Computed values

PBEsol gives Ta4C2N [R-3m] an enthalpy of formation of -0.81 eV atom⁻¹.
r2SCAN+D4 gives GaAl<sub>7</sub>C<sub>32</sub>N<sub>16</sub>H<sub>32</sub>Br<sub>24</sub> [C2] an enthalpy of formation of -0.38 eV atom⁻¹.